Simulation summary

Calculations on Zn on Zr's site in ZrSiO4 (space group I41/amd) (in the growth that favours it most, with chemical potentials relative to the elements of -2.3 eV for Zn and -9.29 eV for Zr) with r2SCAN with HSE06 band edges (remark: not checked against measurements) yield an E_form at the VBM (q = 0) of 5.42 eV, an E_form at the VBM (q = -2) of 7.60 eV and a formation energy with the Fermi level at midgap of 1.15 eV. With r2SCAN with HSE06 band edges, we obtain for La on Ge's site in zinc-blende GeSi (space group F-43m) (in the growth that favours it most, with chemical potentials relative to the elements of -2.26 eV for La and 0 eV for Ge) (remark: not converged with the cell's size; the defect may not keep this charge in a larger cell; not checked against measurements) an E_form at the VBM (q = -2) of 6.79 eV. With r2SCAN with HSE06 band edges, we obtain for Ni_Al in wurtzite aluminum nitride (space group P63mc) (at the chemical-potential limit giving the lowest formation energy, Δμ(Ni) = 0 eV, Δμ(Al) = -2.23 eV (elemental references)) (remark: the defect may not keep this charge in a larger cell; an unsure finite-size correction; not checked against measurements) an E_form at the VBM (q = +3) of 2.44 eV. With r2SCAN with HSE06 band edges, we obtain for B on Al's site in zinc-blende AlP (space group F-43m) (in the growth that favours it most, with chemical potentials relative to the elements of -0.26 eV for B and -0.79 eV for Al) (remark: the defect may not keep this charge in a larger cell; not checked against measurements) an E_form at the VBM (q = -1) of 4.40 eV. With r2SCAN with HSE06 band edges, we obtain for Sr_Si in alpha-silicon nitride (space group P31c) (Wyckoff position 6c, coordinated by 4 N at an average distance of 1.74 Å, most favourable growth conditions, Δμ_Sr = -2.25 eV and Δμ_Si = -1.6 eV relative to the elemental phases) (remark: not converged with the cell's size; an unsure finite-size correction; not checked against measurements) an E_form at the VBM (q = +4) of 4.39 eV and an E_form at the VBM (q = +3) of 3.97 eV. With r2SCAN with HSE06 band edges, we obtain for C_i in zincblende zinc selenide (under the most favourable growth conditions for the dopant, Δμ_C = 0 eV relative to the elemental phase) (remark: a lower state may be missing; the defect may not keep this charge in a larger cell; an unsure finite-size correction; not checked against measurements) an E_form at the VBM (q = +4) of 4.67 eV. Calculations on B_O in rhombohedral BTO (at the chemical-potential limit giving the lowest formation energy, Δμ(B) = -0.75 eV, Δμ(O) = -4.62 eV (elemental references)) with r2SCAN with HSE06 band edges (remark: not checked against measurements) yield an E_form at the VBM (q = +4) of -9.47 eV, an E_form at the VBM (q = +3) of -6.01 eV, an E_form at the VBM (q = +2) of -2.08 eV, an E_form at the VBM (q = -1) of 8.00 eV and an E_form at the VBM (q = -3) of 15.06 eV. Calculations on Ge_In in bixbyite indium(III) oxide (Wyckoff 8a site with 6 O neighbours, mean distance 2.18 Å, under the most favourable growth conditions, Δμ_Ge = 0 eV and Δμ_In = -0.51 eV relative to the elemental phases) with r2SCAN with HSE06 band edges (remark: not checked against measurements) yield an E_form at the VBM (q = +1) of -2.52 eV and a formation energy with the Fermi level at midgap of -1.22 eV. Calculations on Bi_Zn in indium gallium zinc oxide (space group R3m) (at the chemical-potential limit giving the lowest formation energy, Δμ(Bi) = 0 eV, Δμ(Zn) = -1.15 eV (elemental references)) with r2SCAN with HSE06 band edges (remark: an unsure finite-size correction; not checked against measurements) yield an E_form at the VBM (q = +3) of -3.22 eV. Calculations on Cr_i in cuprite copper(I) oxide (μ_i = μ_i(pure element) for every species) with HSE06 (remark: a lower state may be missing; a hybrid suits this metal reservoir poorly; not checked against measurements) yield an E_form at the VBM (q = 0) of 2.16 eV. With r2SCAN with HSE06 band edges, we obtain for Si_O in rhombohedral yttrium oxyfluoride (space group R-3m) (at the chemical-potential limit giving the lowest formation energy, Δμ(Si) = -0.2 eV, Δμ(O) = -5.53 eV (elemental references)) (remark: not checked against measurements) an E_form at the VBM (q = +2) of -1.97 eV, an E_form at the VBM (q = +1) of 2.28 eV, an E_form at the VBM (q = -1) of 10.81 eV, an E_form at the VBM (q = -2) of 15.71 eV and an E_form at the VBM (q = -3) of 22.14 eV. With r2SCAN with HSE06 band edges, we obtain for Al_Li in ferroelectric lithium niobate (at the chemical-potential limit giving the lowest formation energy, Δμ(Al) = -2.98 eV, Δμ(Li) = -1.97 eV (elemental references)) (remark: not checked against measurements) an E_form at the VBM (q = +2) of -7.51 eV and a formation energy with the Fermi level at midgap of -2.48 eV. Calculations on Au_Ga in β-gallium(III) oxide (space group C2/m) (at the 4i position with 6 O nearest neighbours, average bond length 2.00 Å, with elemental reservoirs) with HSE06 (remark: not checked against measurements) yield an E_form at the VBM (q = -2) of 13.72 eV. Calculations on Cu_W in 2H-tungsten disulfide (space group P63/mmc) (at the chemical-potential limit giving the lowest formation energy, Δμ(Cu) = -0.49 eV, Δμ(W) = -2.59 eV (elemental references)) with r2SCAN+rVV10 with HSE06 band edges (remark: not checked against measurements) yield an E_form at the VBM (q = +1) of 3.67 eV, an E_form at the VBM (q = 0) of 3.58 eV, an E_form at the VBM (q = -1) of 4.21 eV and a formation energy with the Fermi level at midgap of 3.42 eV. With r2SCAN+rVV10 with HSE06 band edges, we obtain for Ta_Mo in 2H-molybdenum diselenide (space group P63/mmc) (at the chemical-potential limit giving the lowest formation energy, Δμ(Ta) = -2.42 eV, Δμ(Mo) = -1.85 eV (elemental references)) (remark: not checked against measurements) an E_form at the VBM (q = -1) of 0.37 eV and a formation energy with the Fermi level at midgap of -0.32 eV. With r2SCAN with HSE06 band edges, we obtain for Gd on Al's site in InAl7N8 (space group Cm) (an ordered alloy, on the 2a site with 4 N neighbours at a mean 1.91 Å, with chemical potentials relative to the elements of -3.45 eV for Gd and -3.06 eV for Al) (remark: not converged with the cell's size; the guest's 4f shell is frozen; not checked against measurements) an E_form at the VBM (q = 0) of 1.68 eV, an E_form at the VBM (q = -1) of 6.99 eV and a formation energy with the Fermi level at midgap of 1.68 eV. With r2SCAN with HSE06 band edges, we obtain for Ni_i in t-zirconium dioxide (under the most favourable growth conditions for the dopant, Δμ_Ni = 0 eV relative to the elemental phase) (remark: a lower state may be missing; an unsure finite-size correction; not checked against measurements) an E_form at the VBM (q = +4) of -7.00 eV. With r2SCAN+rVV10 with HSE06 band edges, we obtain for Mo_Ga in zincblende gallium antimonide (at the chemical-potential limit giving the lowest formation energy, Δμ(Mo) = -0.13 eV, Δμ(Ga) = -0.42 eV (elemental references)) (remark: an unsure finite-size correction; the defect may not keep this charge in a larger cell; not checked against measurements) an E_form at the VBM (q = -2) of 4.64 eV and an E_form at the VBM (q = -3) of 6.08 eV. With r2SCAN+rVV10 with HSE06 band edges, we obtain for Au_In in zincblende indium arsenide (space group F-43m) (at the chemical-potential limit giving the lowest formation energy, Δμ(Au) = 0 eV, Δμ(In) = -0.69 eV (elemental references)) (remark: not checked against measurements) an E_form at the VBM (q = 0) of 1.71 eV, an E_form at the VBM (q = -1) of 2.06 eV and a formation energy with the Fermi level at midgap of 1.71 eV. With r2SCAN with HSE06 band edges, we obtain for interstitial O in zinc-blende BP (space group F-43m) (in the growth that favours it most, with chemical potentials relative to the elements of -3.59 eV for O) (remark: a lower state may be missing; not checked against measurements) an E_form at the VBM (q = 0) of 3.57 eV and a formation energy with the Fermi level at midgap of 3.57 eV. Calculations on Cl_i in Al7BN8 (space group Cm) (ordered alloy, under the most favorable growth conditions for the defect, Δμ_Cl = -1.63 eV relative to the elemental phase) with r2SCAN with HSE06 band edges (remark: a lower state may be missing; the host itself is unstable; the chemical potentials are unsure; an unsure finite-size correction; the guest may have taken a host atom's site; not checked against measurements) yield an E_form at the VBM (q = +3) of 0.13 eV. With r2SCAN with HSE06 band edges, we obtain for Sn on C's site in 4H-SiC (space group P63mc) (on the 2b site with 4 Si neighbours at a mean 1.88 Å, in the growth that favours it most, with chemical potentials relative to the elements of 0 eV for Sn and -0.59 eV for C) (remark: not converged with the cell's size; the defect may not keep this charge in a larger cell; not checked against measurements) an E_form at the VBM (q = -1) of 11.35 eV and an E_form at the VBM (q = -2) of 15.14 eV. Calculations on Mo_i in α-aluminium fluoride (space group R-3c) (under the most favourable growth conditions for the dopant, Δμ_Mo = 0 eV relative to the elemental phase) with r2SCAN with HSE06 band edges (remark: a lower state may be missing; not checked against measurements) yield an E_form at the VBM (q = +1) of 1.84 eV, an E_form at the VBM (q = 0) of 9.26 eV, an E_form at the VBM (q = -1) of 17.94 eV and an E_form at the VBM (q = -2) of 28.14 eV. With r2SCAN with HSE06 band edges, we obtain for C_i in wurtzite gallium nitride (space group P63mc) (under the most favourable growth conditions for the dopant, Δμ_C = 0 eV relative to the elemental phase) (remark: a lower state may be missing; the defect may not keep this charge in a larger cell; not checked against measurements) an E_form at the VBM (q = -2) of 12.85 eV.